DFT results

Q: What does DFT (PBEsol) give for NiHgGa (P42/mmc) (remark: doubtful: the average over energy may be far from the value at the Fermi level itself, and can even change the other way)?
A: The density of states within about 0.4 eV of the Fermi energy is 0.443 states/eV per atom.